bilayer of α-In2Se3-type In2S3 (fourfold side down) on α-In2Se3-type In2S3 (fourfold side up) midway between AcBbA BcCaB and AcBbA CaAbC stacking, stacking sequence read from the bottom up, capital letters denote anions; rev-vdW-DF2 (remark: not checked against measurements; a layer's own planes slip at some shifts, so it may keep its form only by symmetry; sensitive to the choice of valence shells); stacking energy relative to AcBbA BcCaB: 20.11 meV per unit cell; interlayer spacing d (between the facing atomic planes): 3.119 Å
bilayer of α-In2Se3 (fourfold side down) on α-In2Se3 (fourfold side up) in AcBbA AbBcA stacking, ε_biaxial = -1%, registry given bottom first, anions in caps; optB86b-vdW (remark: not checked against measurements; a layer's own planes slip at some shifts, so it may keep its form only by symmetry; sensitive to the choice of valence shells); stacking energy relative to AcBbA BcCaB: 92.30 meV per unit cell; interlayer spacing d (between the facing atomic planes): 3.803 Å